1. α-quartz SiO₂(101̄0) with 7.6 × 10¹⁴ vicinal silanols cm⁻², etch step (*O)3Si(OH) + HF(g) + NH3(g) → (*O)2SiF(OH) + *OH + NH3(g) (HF breaking the Si-O back bond, with NH3 as the proton's relay), 1.31 nm² cell: transition-state theory on r2SCAN+rVV10 (remark: this method missed its lab check on barriers; a higher saddle may lie on the way; a proton is already shared or passed in the adsorbed state; the products lie above the transition state) log base 10 of the per-second reaction rate constant of the adsorbed species at 25 °C -15.8, log base 10 of the per-second reaction rate constant of the adsorbed species at 250 °C -3.4, log base 10 of the per-second reaction rate constant of the adsorbed species at 600 °C 3.3
2. Si(110), with one H on each top Si atom, etch step (*Si)(*SiH)SiF2 + HF(g) + HF(g) → (*Si)SiF3 + *SiH2 + HF(g) (HF breaking the Si-Si chain bond, with a second HF as the proton's relay; once the site has reacted with 1 HF), 1.25 nm² cell: transition-state theory on rev-vdW-DF2//r2SCAN+rVV10 (remark: r2SCAN+rVV10 missed its lab check on barriers; a lower path may exist; other bonds change too) log base 10 of the per-second reaction rate constant of the adsorbed species at 25 °C -11.1, log base 10 of the per-second reaction rate constant of the adsorbed species at 250 °C -1.8, log base 10 of the per-second reaction rate constant of the adsorbed species at 600 °C 3.1
3. H:Si₀.₅Ge₀.₅(100)-2×1 (two H per dimer, one on each atom), reaction Si-H* + Si2Cl6 → Si-Si(SiCl3)Cl2* + HCl (ligand exchange on a hydrogen-ended surface; SiCl3 = trichlorosilyl), 1.22 nm² cell: transition-state theory on HSE06-D3(BJ)//r2SCAN+rVV10 (remark: not checked against measurements; one random arrangement of the alloy) log10[k(300 °C)/s⁻¹], starting from the adsorbed state -2.5, log10[k(400 °C)/s⁻¹], starting from the adsorbed state -0.1
4. bare Cu2O(111), reaction TiCl4 → TiCl3* + Cl* (dissociative adsorption), 1.24 nm² cell: transition-state theory on RPBE//r2SCAN+rVV10 (remark: r2SCAN+rVV10 missed its lab check on barriers; other bonds change too) base-10 log of the elementary-step rate constant, in s⁻¹, from the adsorbed initial state at 100 °C 8.6, base-10 log of the elementary-step rate constant, in s⁻¹, from the adsorbed initial state at 200 °C 9.6, base-10 log of the elementary-step rate constant, in s⁻¹, from the adsorbed initial state at 300 °C 10.2, base-10 log of the elementary-step rate constant, in s⁻¹, from the adsorbed initial state at 400 °C 10.7
5. clean La₂O₃(0001) (hexagonal polymorph), etch step *OH + *OH → *O + H2O(g) (H2O forming from OH and a neighbouring OH; once the site has reacted with 2 HCl), 1.20 nm² cell: transition-state theory on r2SCAN+rVV10 (remark: not checked against measurements; other bonds change too; the initial surface may have a lower form; the products lie above the transition state) base-10 logarithm of the rate constant k (s⁻¹) for crossing the activation barrier at 25 °C -2.1, base-10 logarithm of the rate constant k (s⁻¹) for crossing the activation barrier at 250 °C 4.3, base-10 logarithm of the rate constant k (s⁻¹) for crossing the activation barrier at 600 °C 7.6
6. bare Cu(111) surface, reaction C5H5* + H* → CpH (ligand's removal by adsorbed hydrogen; following CpH → C5H5* + H*), 0.88 nm² cell: transition-state theory on RPBE//r2SCAN+rVV10 (remark: not checked against measurements) log₁₀ of the first-order rate constant for barrier crossing at 100 °C, in s⁻¹ -0.6, log₁₀ of the first-order rate constant for barrier crossing at 200 °C, in s⁻¹ 2.3, log₁₀ of the first-order rate constant for barrier crossing at 300 °C, in s⁻¹ 4.1, log₁₀ of the first-order rate constant for barrier crossing at 400 °C, in s⁻¹ 5.4
7. bare Ta(110) surface, reaction CoCp(CO)2 → Co(C5H5)(CO)* + CO* (dissociative adsorption), 1.23 nm² cell: transition-state theory on RPBE//r2SCAN+rVV10 (remark: r2SCAN+rVV10 missed its lab check on barriers; a structure isn't fully relaxed) log10[k(100 °C)/s⁻¹], starting from the adsorbed state 9.1, log10[k(200 °C)/s⁻¹], starting from the adsorbed state 10.0, log10[k(300 °C)/s⁻¹], starting from the adsorbed state 10.5, log10[k(400 °C)/s⁻¹], starting from the adsorbed state 10.9
8. Ti(0001) with a terrace F coverage of 7.6 nm⁻², etch step *TiF3 + *F → TiF4(g) (the Ti is an adatom, and takes F from the terrace), 1.19 nm² cell: transition-state theory on RPBE//r2SCAN+rVV10 (remark: not checked against measurements; a higher saddle may lie on the way; its electronic state is in doubt; r2SCAN+rVV10's magnetism here may be an artefact; the products lie above the transition state) log10 of the barrier-crossing rate constant in s⁻¹ at 25 °C -2.3, log10 of the barrier-crossing rate constant in s⁻¹ at 250 °C 4.2, log10 of the barrier-crossing rate constant in s⁻¹ at 600 °C 7.7
9. hydroxylated monoclinic HfO₂ (001) with a bridging OH density of 7.6 nm⁻², reaction O-H* + O-SiH3* → (O)2SiH2* + H2 (later ligand exchange; following O-H* + SiH3(NiPr2) → O-SiH3* + HNiPr2; the grafted Si is bonded to one O of the surface), 1.06 nm² cell: transition-state theory on r2SCAN+rVV10 (remark: this method missed its lab check on barriers; may be largely strain) base-10 logarithm of the rate constant in s⁻¹ for crossing the activation barrier at 100 °C 2.0, base-10 logarithm of the rate constant in s⁻¹ for crossing the activation barrier at 200 °C 4.0, base-10 logarithm of the rate constant in s⁻¹ for crossing the activation barrier at 300 °C 5.4, base-10 logarithm of the rate constant in s⁻¹ for crossing the activation barrier at 400 °C 6.3
10. unpassivated InP(110) surface, etch step XeF2(g) → 2 F (each on 1 In) + Xe (near the surface, with no covalent bond to it) (XeF2 breaking its Xe-F bond), 1.47 nm² cell: transition-state theory on HSE06-D3(BJ)//r2SCAN+rVV10 (remark: not checked against measurements) log10 of the kinetic constant in s⁻¹ for the adsorbed molecule passing over the barrier at 25 °C 8.1, log10 of the kinetic constant in s⁻¹ for the adsorbed molecule passing over the barrier at 250 °C 10.3, log10 of the kinetic constant in s⁻¹ for the adsorbed molecule passing over the barrier at 600 °C 11.5
11. Ge(110) surface with all other surface sites capped by H, reaction GeH3* + H* → GeH2* + H2(g) (elimination from an adsorbed fragment; the group's H leaves with the other site's H) at two bonded surface atoms (Ge-GeH3 and Ge-H), 1.36 nm² cell: transition-state theory on rev-vdW-DF2//r2SCAN+rVV10 (remark: not checked against measurements) log₁₀ of the first-order rate constant for barrier crossing at 300 °C, in s⁻¹ -0.1, log₁₀ of the first-order rate constant for barrier crossing at 400 °C, in s⁻¹ 1.9, log₁₀ of the first-order rate constant for barrier crossing at 500 °C, in s⁻¹ 3.3
12. bare GaN (101̄0) slab subjected to +1.5% in-plane strain, reaction NH3(g) → NH2* + H* (dissociative adsorption; NH2 goes to the Ga atom and H to the N atom) at two bonded surface atoms (bare Ga and bare N), 1.35 nm² cell: transition-state theory on ωB97M-V//r2SCAN+rVV10 (remark: r2SCAN+rVV10 missed its lab check on barriers) log10[k(700 °C)/s⁻¹], starting from the adsorbed state 9.2, log10[k(900 °C)/s⁻¹], starting from the adsorbed state 9.9, log10[k(1100 °C)/s⁻¹], starting from the adsorbed state 10.4
13. bare anatase TiO₂(101), reaction MeOH → OMe* + H* (dissociative adsorption), 1.16 nm² cell: transition-state theory on r2SCAN+rVV10 (remark: this method missed its lab check on barriers) base-10 log of the elementary-step rate constant, in s⁻¹, from the adsorbed initial state at 100 °C 5.9, base-10 log of the elementary-step rate constant, in s⁻¹, from the adsorbed initial state at 200 °C 7.3, base-10 log of the elementary-step rate constant, in s⁻¹, from the adsorbed initial state at 300 °C 8.3, base-10 log of the elementary-step rate constant, in s⁻¹, from the adsorbed initial state at 400 °C 8.9
14. (0001)-oriented β-Si₃N₄ capped with F and NH at respective areal densities of 6.0 and 6.0 per nm², etch step (*N)2(*NH)SiF + HF(g) + HF(g) → (*N)(*NH)SiF2 + *NH + HF(g) (HF breaking the Si-N back bond (to *N), with a second HF as the proton's relay), 1.50 nm² cell: transition-state theory on HSE06-D3(BJ)//r2SCAN+rVV10 with a CCSD(T) cluster correction (remark: r2SCAN+rVV10 missed its lab check on barriers; the saddle may be that of another motion; this method's largest rise lies between other states) log base 10 of the per-second reaction rate constant of the adsorbed species at 25 °C -5.8, log base 10 of the per-second reaction rate constant of the adsorbed species at 250 °C 1.6, log base 10 of the per-second reaction rate constant of the adsorbed species at 600 °C 5.5
15. hydroxylated α-Al2O3(0001), with 15.3 bridging OH per nm², reaction O-H* + O-Ti(OH)3* → (O)2Ti(OH)2* + H2O (condensation; following O-H* + TiCl4 → O-TiCl3* + HCl and then O-TiCl3* + H2O → O-TiCl2(OH)* + HCl and then O-TiCl2(OH)* + H2O → O-TiCl(OH)2* + HCl and then O-TiCl(OH)2* + H2O → O-Ti(OH)3* + HCl; the grafted Ti is bonded to one O and two OH of the surface), 1.37 nm² cell: transition-state theory on RPBE//r2SCAN+rVV10 (remark: not checked against measurements) base-10 logarithm of the rate constant in s⁻¹ for crossing the activation barrier at 100 °C 5.7, base-10 logarithm of the rate constant in s⁻¹ for crossing the activation barrier at 200 °C 7.2, base-10 logarithm of the rate constant in s⁻¹ for crossing the activation barrier at 300 °C 8.2, base-10 logarithm of the rate constant in s⁻¹ for crossing the activation barrier at 400 °C 8.9
16. (010)-oriented β-Ga₂O₃ with a hydroxylated surface, 5.8 terminal and 5.8 bridge-bonded OH per nm², reaction O-GaEt2* + N2O → O-GaEt(OEt)* + N2 (oxidant's insertion; following O-H* + GaEt3 → O-GaEt2* + C2H6; the grafted Ga is bonded to one O and one OH of the surface), 1.37 nm² cell: transition-state theory on ωB97M-V//r2SCAN+rVV10 (remark: not checked against measurements) log10[k(300 °C)/s⁻¹], starting from the adsorbed state -8.4, log10[k(400 °C)/s⁻¹], starting from the adsorbed state -5.3